According to PBEsol, the band of the Al-N stretch of NH2 bonded to Al (mixed with the motion of the slab's own bonds; 5 modes per cell) at the reacting site before the step N-H* + N-Hf(NH2)3* → (N)2Hf(NH2)2* + NH3 (earlier: HfCl4 binds at N-H and loses Cl as HCl, then NH3 replaces the grafted group's Cl with NH2, releasing HCl (three times)) on AlN(10-10), with one NH2 on each top Al and one H on each top N (0.9 nm² cell) (remark: not checked against measurements; another conformer than in r2SCAN+rVV10) has an IR intensity per cell with the field normal to the surface of 46 km/mol.
At the r2SCAN level, an O atom (bonded to 2 Ga and 1 Zn; 3.28 Å from the defect) (the higher in coupling of 2 such) at an O vacancy (charge +2; the missing O was bonded to 2 Ga and 1 Zn; nearest metals Ga at 2.0 Å, Ga at 2.4 Å, Zn at 2.7 Å, Ga at 3.5 Å and Ga at 3.7 Å) in non-crystalline Ga-Zn oxide of metal composition Ga:Zn = 1:1 (remark: such values missed their lab check; a learned potential made the glass) shows a ¹⁷O quadrupole coupling C_Q (eQV_zz/h) of 5.15 MHz and a quadrupolar asymmetry parameter η_Q of 0.65.
At the r2SCAN+rVV10 level, a surface N atom (bonded to H and 2 Si; 0.3 Å below the adsorbate-free surface's top heavy atom) beside reacted Pt(MeCp)Me3 (split into C9H15Pt (on N and Si) and H (on N)) on beta-Si₃N₄ (0001) (clean surface) (adsorbed at an areal density of 0.67/nm²) (remark: the surface is metastable, as it has a lower form; other products may be lower) shows a N-H bond distance of 1.01 angstrom, a d_min(N–Si) of 1.71 angstrom and a length of the longest nitrogen–silicon bond of 1.72 angstrom.
According to optB88-vdW on rev-vdW-DF2 geometries, an ordered monolayer of the sulfonic acid C6H6O3S (R-SO3H → RSO3* + ½ H2, R = phenyl) on clean Ni(111) single-crystal surface (areal density 4.81 nm⁻², 2-molecule supercell) (remark: not checked against measurements; noisy by about 0.05 eV) has a bare-surface work function Φ_0 of 5.38 eV.
According to r2SCAN on r2SCAN+rVV10 geometries, a Cl atom (bonded to Cl, and to N and Hf of the surface) of intact adsorbed Cl2 on aminated monoclinic HfO2(001), with 3.8 bridging NH2 and 3.8 bridging OH per nm² (coverage 0.95 per nm²) (remark: the surface is metastable, as it has a lower form; at best metastable, as a reacted form is lower; a bond of the surface opens) has a Cl Bader charge (ground state) of -0.06 e.
According to r2SCAN, an In atom (bonded to 5 O; to 6 O without the defect; 3.64 Å from the defect) at two interstitial H from a split H2 (charge 0; as one H on metal and a hydroxyl; the metals nearest to either H are In at 1.8 Å, In at 2.6 Å, In at 2.6 Å, In at 2.6 Å and In at 2.7 Å) in non-crystalline In–Ga–Zn oxide with [In]:[Ga]:[Zn] = 4:1:1 (remark: not checked against measurements; a learned potential made the glass; with the core hole its sign may differ) has an initial-state contribution to the In 1s binding energy shift from the average over In atoms in the defect-free film of 0.19 eV and an In 1s binding energy shift without final-state effects, relative to the same atom in the absence of the defect of -0.04 eV.
According to DD-r2SCAN + one-dimensional multiphonon theory with HSE06 coupling, Be on Ga's site next to a vacancy of Ga in zinc-blende GaAs (F-43m) (net spin 0 μB at charge 0 and 1 μB at charge -1, in a metastable form at charge -1) (remark: the same atoms are lower as another defect; the spin is unsure; may be a broken-symmetry spin state; from an extrapolated curve; near or past the s-wave limit, so it only shows fast capture; such values missed their lab check badly, and real capture can be far faster) has a direct multiphonon hole capture cross-section at 300 K, charge state -1 of 5.8e-14 cm².
According to harmonic transition-state theory on r2SCAN+rVV10//rev-vdW-DF2, the reaction CO* → C* + O* on Al-terminated RuAl(100) precovered with 11.2 CO per nm² (1.07 nm² cell) (remark: the same calculation in rev-vdW-DF2 missed its lab check on clean surfaces' barriers; an adsorbed state may be short-lived; the layer rearranges into a higher form than its reference, and a lower one may exist; the surface itself rearranges) has a log10 k_b (s⁻¹ per site, unit coverages) at 300 °C of -1.2.
At the HSE06 (partly with r2SCAN force constants) + T-matrix and Boltzmann transport level, lanthanum substituting for indium in bixbyite In₂O₃ (No. 206) (In(C2) site, q = +2, without phonon-carrier scattering, n_def = 1e20 cm⁻³) (remark: the same calculation in r2SCAN missed its lab check on dopants that give free carriers) shows a lattice thermal conductivity at 300 K with defect scattering from the mass difference only of 12.7 W m-1 K-1.
According to DD-PBE0 on HSE06 geometries, fluorine substituting for oxygen adjacent to strontium substituting for zirconium in baddeleyite (ZrO₂) (charge 0, spin 1/2, on the O site with 3 Zr at a mean 2.09 Å, about C1 symmetry, nucleus: Zr with 7 O at 2.05 to 2.25 Å, 3.12 Å from the atom with the most spin) (remark: this charge is never the stable one; the isotropic part lacks core polarization) has a ⁹¹Zr dipolar hyperfine term T (A∥ = a_iso + 2T) of 0.15 MHz.
At the r2SCAN level, a freestanding 1.1 nm thick membrane with (111) surface orientation, made of OsSi (No. 221) (13-layer slab, Si-terminated on both sides) shows a density of states at the Fermi level of 0.247 states/(eV atom).
At the HSE06-D3(BJ)//r2SCAN+rVV10 level, the reaction GeH3SiH3(g) → GeH3* + SiH3* (dissociative adsorption) at two bonded surface atoms (bare Ge and bare Ge) on Ge(110) surface with its remaining dangling bonds terminated by H (1.36 nm² surface cell) (remark: not checked against measurements) shows an energy of adsorption before reaction, with negative values for bound states of -0.61 eV and a reaction energy for the lowest-energy site found, from separated reactants to product of -2.23 eV.
According to RPBE//r2SCAN+rVV10, the 4H-SiC(0001̄) surface with every top C atom bearing one H, once 4.1 HCl/nm² have been adsorbed (0.98 nm² surface cell) (remark: a rebuilt layer, which a real surface needn't reach; on the hexagonally stacked one of this polytype's two terraces; r2SCAN+rVV10 missed its lab check on level shifts) has an E_vac(modified) − E_vac(unmodified), each relative to the potential deep in the slab of 1.34 eV.
According to r2SCAN, an O atom (bonded to 1 In and 3 Zn; 3.54 Å from the defect) at interstitial H (charge +1; as a hydroxyl; nearest metals Zn at 2.4 Å, Zn at 2.5 Å, In at 2.6 Å, In at 2.7 Å and In at 2.7 Å) in non-crystalline In-Zn oxide of metal composition In:Zn = 1:3 (remark: not checked against measurements; a learned potential made the glass; without the cell's charged background, about 0.2 eV higher per unit of positive charge; with the core hole its sign may differ) has an initial-state contribution to the O 1s binding energy shift from the average over O atoms in the defect-free film of -0.07 eV and an O 1s binding energy shift without final-state effects, relative to the same atom in the absence of the defect of -0.01 eV.
According to r2SCAN, interstitial H at the Σ5 (310)[001] symmetric tilt grain boundary in θ-CuAl2 (solute concentration per unit boundary area: 1.1 nm⁻²) (remark: not checked against measurements; may include another fault beside the boundary; the solute's site lies off the boundary plane) has a minimum E_seg with respect to an equivalent bulk CuAl₂ site (negative if bound) of 0.03 eV.
According to r2SCAN with HSE06 band edges, rhodium substituting for aluminum in Ga₇AlAs₈ (No. 216) (chemically ordered alloy) (remark: spin-orbit coupling matters here, and is left out; less sure for a partly filled d or f shell; a charge may not be stable) has a (2-/-) defect level above the top of the valence band of 1.39 eV and a (2-/-) defect level below the bottom of the conduction band of 0.09 eV.
At the r2SCAN level, Ni migration by the interstitial mechanism in W2N (I41/amd) shows a net atomic charge of Ni from Bader analysis, lowest-energy state of -0.88 e, a local magnetic moment on Ni in the most stable configuration of 0 μB, a relaxation volume in the lowest-energy state of 15.3 Å^3 and a nearest nickel-tungsten separation in the lowest-energy state of 2.21 angstrom.
At the DD-RSH-CAM level, Cu on Mo's site in 2H-MoTe2 (P63/mmc) (remark: this charge state isn't settled) shows a minimum Cu–Te interatomic distance in charge state -2 of 2.52 angstrom, an off-center displacement of Cu (charge state -2) of 0.95 angstrom, a minimum Cu–Te interatomic distance in charge state -4 of 2.52 angstrom and an off-center displacement of Cu (charge state -4) of 0.94 angstrom.
At the r2SCAN level, an O atom (bonded to 3 Ga; 3.44 Å from the defect) at an O vacancy (charge 0; the missing O was bonded to 3 Ga; nearest metals Ga at 1.6 Å, Ga at 1.8 Å, Ga at 2.1 Å, Ga at 3.1 Å and Ga at 3.3 Å) in glassy Ga₂O₃ (remark: not checked against measurements; a learned potential made the glass; with the core hole its sign may differ) shows an initial-state contribution to the O 1s binding energy shift from the average over O atoms in the defect-free film of 0.41 eV and an O 1s binding energy shift without final-state effects, relative to the same atom in the absence of the defect of 0.18 eV.
At the optB86b-vdW on r2SCAN geometries level, germanium substituting for nitrogen in HfN (No. 225) (element-rich limits at μ_i = μ_i(pure element) or where a vacancy formation energy reaches zero, other compounds neglected) (remark: not checked against measurements) shows a heat of solution of bulk germanium at the Hf-rich limit of 2.90 eV and a heat of solution of bulk germanium at the N-rich limit of 4.55 eV.
According to r2SCAN, the Mn-Mn pair (Mn on Mo's site) in Mo (Im-3m) (108-site supercell, 3.11 Å apart, on lattice sites 3.15 Å apart, sharing 4 host neighbours, parallel moments) (remark: not checked against measurements; the functionals find different magnetic states; this functional magnetizes the host in some of these cells, perhaps spuriously) has an energy of the antiparallel-moment state relative to this magnetic state of 0.128 eV.
According to rev-vdW-DF2, the reaction Rh(acac)(cod)* → Rh(CH3C(O)CHC(CH2)O)(cod)* + H* on Rh(111) precovered with 7.6 O per nm² (1.57 nm² cell, acac: acetylacetonate, cod: 1,5-cyclooctadiene) (remark: this method missed its lab check on clean surfaces' barriers; the layer has a lower arrangement that the search missed; the layer rearranges into a higher form than its reference, and a lower one may exist; the search may have missed a lower arrangement of the layer) has an E_TS(covered) − E_TS(clean), both relative to the gas phase of 1.38 eV.
At the PBEsol level, the band of the bend of OH bonded to Si (the 3rd highest in wavenumber of 3 such; one mode per cell) at the reacting site before the step O-H* + O-Si(nPr)Cl2* → (O)2Si(nPr)Cl* + HCl (earlier: Si(nPr)Cl3 binds at O-H and loses Cl as HCl) on amorphous SiO2 with 4.1 OH per nm² (1.5 nm² cell) (remark: not checked against measurements; one small patch, and a learned potential made the glass) shows an IR intensity per cell with the field normal to the surface of 26 km/mol.
At the level of a mean-field microkinetic model on optB88-vdW//rev-vdW-DF2 (worse than guessing on published processes), Ni₂Al₃ grown by thermal ALD on Al-terminated Ni₂Al₃(101̄1) with the pulse sequence Ni(iPr-amd)2 → Al(CH₃)₃ → H₂ (doses: 10 Pa for 2 s then 100 Pa for 10 s then 100 Pa for 10 s, with 5 s purges, iPr-amd: N,N'-diisopropylacetamidinate) (remark: this model missed its lab check; the precursor already loosens a ligand as it lands; the model has no sink for the precursor's carbon, so any that stays limits growth; saturation is unsure, as dense layers rebuild the surface; no growth of Ni2Al3, with solid C favoured; that may be false, as this functional puts deposition too far uphill) shows a net per-cycle Al growth at 200 °C of 0.0061 atoms/nm² and a net per-cycle Ni growth at 200 °C of 0.00 atoms/nm².